Simulation summary

Compound & Symmetry & Functional & Result \\
\hline
LiInP2Se6 & C2 & r²SCAN+rVV10 & DOS effective mass m*_DOS (holes) 1.6 m_0; Nv at 300 K 4.9e+19 cm⁻³; energy offset between the first and second valence bands 0.35 eV \\
Sr2Ag2In & C2/m & DFT-r2SCAN & ratio of absorption cross-section to particle volume for a small sphere suspended in water at wavelengths of 400 to 700 nm 32 μm²/μm³; ratio of absorption cross-section to particle volume for a small sphere suspended in water at wavelengths of 700 to 1350 nm 5.9 μm²/μm³ \\
Nb4FeGe & P4/mcc & DFT-r2SCAN & ⟨V_Bader⟩(Nb) 16.6 Å³; ⟨V_Bader⟩(Fe) 14.9 Å³; ⟨V_Bader⟩(Ge) 18.0 Å³ \\
RbFeBP2O8(OH) & P21/c & r²SCAN+U & bulk modulus B0 42 GPa \\
HfPd4Au3 & P4/mmm & DFT-r2SCAN & R(450 nm) 66 %; R(550 nm) 64 %; R(633 nm) 63 %; R(650 nm) 62 % \\
Y4AuTe2Se & P2/m & r²SCAN+rVV10 & Drude plasma frequency 2.66 eV; Fermi velocity vF (rms) 3.59 ×10⁵ m/s; λ × ρ0 27.7 ×10⁻¹⁶ Ω m²; minimum plasma energy ħω_p 2.21 eV; ωp,max 2.89 eV; electrical resistivity times electron mean free path (ρ·λ) for transport along the best axis 22.6 ×10⁻¹⁶ Ω m² \\
Cs3La2PuSe6 & C2/m & r²SCAN+rVV10 shifted to the HSE06 gap & refractive index n for 589 nm light polarised almost normal to the a–b plane 2.12; n (E ∥ b, λ = 589 nm) 2.24; n(589 nm) at 3° from the a axis 2.24 \\
Ti4NbN2 & R-3m & DFT-r2SCAN & imaginary part of the interband dielectric function at 3 eV 16; imaginary part of the interband dielectric function at 5 eV 9.5 \\